In2AlGaTe6 (P1); GGA-PBEsol; heat of formation -0.29 eV per atom